DFT results

compound	space group	case	theory	result
ordered Hf0.5Zr0.5N	P4/mmm	(001) biaxial strain, ε_∥ = +1%	PBEsol	electronic density of states near the Fermi level (within about 0.4 eV) 0.307 states/eV per atom
SiGe2N4	P21/m	-	PBEsol	average electron effective mass 0.34 m0
ordered AlAs0.25Sb0.75	R3m	(11-20) surface plane, slab thickness = 6.4 Å	r²SCAN	avg. NN distance r_NN 2.577 Å; slab thickness between the outermost nuclei 4.921 Å; separation of the closest pair of atoms 2.418 Å
ordered Hf0.5Ti0.5Cl4	P2	-	r²SCAN+rVV10	volume per atom 25.7 Å³/atom
CsCl-type RhIn	Pm-3m	(110) surface, 11.3 Å film	PBEsol	surface energy 1.25 J m⁻²
LuCl3	C2/m	-	r²SCAN	mean clamped-ion dielectric constant 2.869
TaSe2	-	sheet	revPBE	workfunction 4.55 eV
HfNbO4	Pmmn	(010) surface plane, slab thickness = 3.6 Å	r²SCAN	workfunction 3.29 eV